Simulation summary

Compound & Space group & Functional & C$_{abs}$/V of a small sphere in water (400–700 nm) [μm²/μm³] & C$_{abs}$/V of a small sphere in water (700–1350 nm) [μm²/μm³] \\
\hline
Pd$_6$GaGe & I-42m & r2SCAN meta-GGA & 16 & 3.8 \\